LiF(100), ligand transfer F* + BFCl2 → Cl* + BF2Cl, which hands Cl to a top Li atom (originally bonded to 5 F), periodic surface cell, 1.18 nm² in area by RPBE//r²SCAN+rVV10 (remark: not checked against measurements) → lowest bound-state energy found, referenced to the separated reactants -0.14 eV, energy change from the most tightly bound state found to the separated products 0.03 eV